tetragonal (P42/nmc) phase of Hf0.5Zr0.5O2 doped with Y on 12.5% of cation sites, with 3.12% of the O sites vacant for charge compensation, in-plane lattice fixed to the polar phase's (111) plane at 0% biaxial strain, most stable orientation of this phase, one Hf14Zr14Y4O62 special quasirandom structure by DFT (LDA) (remark: not checked against measurements; the tetragonal cell is distorted, and is tetragonal only on average) -> minimum pseudocubic lattice parameter 5.070 Å, length of the middle pseudocubic axis 5.079 Å, longest pseudocubic lattice parameter 5.102 Å
tetragonal (P42/nmc) phase of Hf0.5Zr0.5O2 doped with Zn on 3.12% of cation sites, with 1.56% of the O sites vacant for charge compensation, in-plane lattice fixed to the polar phase's (111) plane at 0% biaxial strain, most stable orientation of this phase, one Zr16Hf15ZnO63 special quasirandom structure by DFT (r2SCAN) (remark: not checked against measurements) -> minimum pseudocubic lattice parameter 5.084 Å, length of the middle pseudocubic axis 5.085 Å, longest pseudocubic lattice parameter 5.213 Å
monoclinic Hf0.5Zr0.5O2, space group P21/c, with Ti substituted on 12.5% of the cation sublattice, fully relaxed, single Hf14Zr14Ti4O64 SQS by DFT (r2SCAN) (remark: not checked against measurements) -> minimum pseudocubic lattice parameter 5.093 Å, length of the middle pseudocubic axis 5.167 Å, longest pseudocubic lattice parameter 5.289 Å
nonpolar o-HfO2 (Pbcn) with a cation-site Sn fraction of 3.12% and uncompensated vacancies on 3.12% of the O sites, fully relaxed, single Hf31SnO62 SQS by DFT (LDA) (remark: not checked against measurements) -> minimum pseudocubic lattice parameter 4.893 Å, length of the middle pseudocubic axis 5.135 Å, longest pseudocubic lattice parameter 5.620 Å
ZrO2:Y (Pca2₁, 6.25% cation-site substitution, 1.56% of O sites vacant for charge balance), in-plane lattice fixed to the polar phase's (111) plane at -3% biaxial strain, most stable orientation of this phase, one Zr30Y2O63 special quasirandom structure by DFT (PBEsol) (remark: not checked against measurements) -> minimum pseudocubic lattice parameter 5.030 Å, length of the middle pseudocubic axis 5.066 Å, longest pseudocubic lattice parameter 5.193 Å
Hf0.5Zr0.5O2:Al (Pca2₁, 6.25% cation-site substitution, 1.56% of O sites vacant for charge balance), in-plane lattice fixed to the polar phase's (111) plane at -2% biaxial strain, most stable orientation of this phase, one Hf15Zr15Al2O63 special quasirandom structure by DFT (r2SCAN) (remark: not checked against measurements; the best-oriented polar phase is strongly distorted) -> minimum pseudocubic lattice parameter 5.035 Å, length of the middle pseudocubic axis 5.058 Å, longest pseudocubic lattice parameter 5.241 Å
tetragonal (P42/nmc) phase of Hf0.5Zr0.5O2 doped with Eu on 6.25% of cation sites, with 1.56% of the O sites vacant for charge compensation, fully relaxed, single Hf15Zr15Eu2O63 SQS by r2SCAN+rVV10 (remark: not checked against measurements) -> minimum pseudocubic lattice parameter 5.098 Å, length of the middle pseudocubic axis 5.104 Å, longest pseudocubic lattice parameter 5.179 Å
antipolar orthorhombic (Pbca) Hf0.5Zr0.5O2 with Er on 18.8% of the cation sites and compensating vacancies on 4.69% of the O sites, stress-free, one quasi-random Hf13Zr13Er6O61 cell by DFT (r2SCAN) (remark: not checked against measurements; the antipolar phase is strongly distorted; a more distorted form of the stress-free antipolar phase is lower) -> minimum pseudocubic lattice parameter 5.106 Å, length of the middle pseudocubic axis 5.153 Å, longest pseudocubic lattice parameter 5.227 Å
polar orthorhombic (Pca21) ZrO2 with Sr on 3.12% of the cation sites and compensating vacancies on 1.56% of the O sites, clamped to the polar phase's (001) plane at 0% biaxial strain, in its own lowest orientation, one quasi-random Zr31SrO63 cell by DFT (PBEsol) (remark: not checked against measurements) -> minimum pseudocubic lattice parameter 5.056 Å, length of the middle pseudocubic axis 5.094 Å, longest pseudocubic lattice parameter 5.267 Å
non-polar orthorhombic (Pbcn) HfO2 with Te on 3.12% of the cation sites, stress-free, one quasi-random Hf31TeO64 cell by DFT (PBEsol) (remark: not checked against measurements) -> minimum pseudocubic lattice parameter 4.915 Å, length of the middle pseudocubic axis 5.209 Å, longest pseudocubic lattice parameter 5.717 Å
non-polar orthorhombic (Pbcn) HfO2 with Al on 6.25% of the cation sites and compensating vacancies on 1.56% of the O sites, clamped to the polar phase's (001) plane at 0% biaxial strain, in its own lowest orientation, one quasi-random Hf30Al2O63 cell by DFT (r2SCAN) (remark: not checked against measurements) -> minimum pseudocubic lattice parameter 5.010 Å, length of the middle pseudocubic axis 5.244 Å, longest pseudocubic lattice parameter 5.587 Å
monoclinic ZrO2 of space group P21/c doped with Y (6.25% of cation sites) and Sc (6.25% of cation sites), compensated by vacancies on 3.12% of O sites, fully relaxed, single Zr28Y2Sc2O62 SQS by DFT (LDA) (remark: not checked against measurements) -> minimum pseudocubic lattice parameter 5.125 Å, length of the middle pseudocubic axis 5.160 Å, longest pseudocubic lattice parameter 5.265 Å
scandium-doped Hf0.5Zr0.5O2, antipolar orthorhombic phase (Pbca), 6.25% of cation sites doped, 1.56% of oxygen sites vacant as compensation, in-plane lattice fixed to the polar phase's (111) plane at -3% biaxial strain, most stable orientation of this phase, one Hf15Zr15Sc2O63 special quasirandom structure by DFT (r2SCAN) (remark: not checked against measurements) -> minimum pseudocubic lattice parameter 4.984 Å, length of the middle pseudocubic axis 5.036 Å, longest pseudocubic lattice parameter 5.184 Å
(Y, Nb)-codoped t-ZrO2 (P42/nmc) with dopants on 6.25% and 6.25% of cation sites, respectively, fully relaxed, single Zr28Y2Nb2O64 SQS by hybrid DFT (HSE06) (remark: not checked against measurements) -> minimum pseudocubic lattice parameter 5.083 Å, length of the middle pseudocubic axis 5.096 Å, longest pseudocubic lattice parameter 5.208 Å
Hf0.5Zr0.5O2, polar orthorhombic phase (Pca21), in-plane lattice fixed to the polar phase's (001) plane at -2% biaxial strain, most stable orientation of this phase, one Hf16Zr16O64 special quasirandom structure by DFT (LDA) (remark: not checked against measurements) -> minimum pseudocubic lattice parameter 4.897 Å, length of the middle pseudocubic axis 5.094 Å, longest pseudocubic lattice parameter 5.215 Å
monoclinic (P21/c) ZrO2 with Dy on 6.25% of the cation sites and compensating vacancies on 1.56% of the O sites, stress-free, one quasi-random Zr30Dy2O63 cell by DFT (PBEsol) (remark: not checked against measurements) -> minimum pseudocubic lattice parameter 5.164 Å, length of the middle pseudocubic axis 5.215 Å, longest pseudocubic lattice parameter 5.322 Å